Computed values

CuTa2 (#140) by r²SCAN+rVV10 => volume 15.7 A^3/atom
P2/c ZnWO4(111) on P63mc CdSe(10-10) by r²SCAN+rVV10 => work of interfacial separation 0.609 J m⁻², minimum interfacial distance 2.36 Å, interface dipole Δ 0.549 eV
face-centered cubic Pd (110)/tetragonal TbPO4 (100) stack by r²SCAN+rVV10 with HSE06 band edges (remark: this method failed a lab check: a barrier's change between two metals on one substrate; 4f levels left out) => electron Schottky barrier 4.04 eV, hole Schottky barrier 3.87 eV
PtSe2/InSe van der Waals heterostructure by r²SCAN+rVV10 => Eb 12.9 meV Å⁻², d_interlayer 3.47 Å, interface dipole Δ 0.0204 eV
AlN/AlxGa1−xN (x = 0.9375) heterostructure, strained to AlN (10−10) by HSE06 + spin-orbit coupling (remark: this method failed a lab check: barrier for holes) => ΔEv (AlN relative to Al0.9375Ga0.0625N) -0.0503 eV
CsCl-type HoMg (110)/cubic BP (110) stack by r²SCAN+rVV10 (remark: this method failed a lab check: work of separation) => work of interfacial separation 2.96 J m⁻²
SiC (100) [F-43m]/cubic AgSbF6 (100) stack by r²SCAN+rVV10 => work of interfacial separation 3.59 J m⁻², minimum interfacial distance 1.60 Å, interface dipole Δ 0.608 eV
tetragonal Ba2OTe (001)/hexagonal ZnO (10-10) stack by r²SCAN+rVV10 => work of interfacial separation 1.25 J m⁻², minimum interfacial distance 2.57 Å, interface dipole Δ -1.31 eV
ZrS2/WS2 van der Waals heterostructure by r²SCAN+rVV10 with HSE06 band edges => ΔEc (ZrS2 relative to WS2) -1.21 eV
rhombohedral MoS2 (0001) covered by rhombohedral LiRhO2 (0001) by r²SCAN+rVV10 with HSE06 band edges => ΔEv (LiRhO2 relative to MoS2) -0.0651 eV, ΔEc (LiRhO2 relative to MoS2) 1.91 eV
hexagonal ScTe (10-11)/body-centered cubic W (110) stack, lattice match 2 by r²SCAN+rVV10 => work of interfacial separation 2.77 J m⁻², minimum interfacial distance 2.67 Å, contact potential difference -1.46 eV
R-3m CuGaO2(01-12) on I4/mcm Ba3TiS5(001) by r²SCAN+rVV10 with HSE06 band edges => ΔEv (CuGaO2 relative to Ba3TiS5) -0.497 eV, ΔEc (CuGaO2 relative to Ba3TiS5) -0.260 eV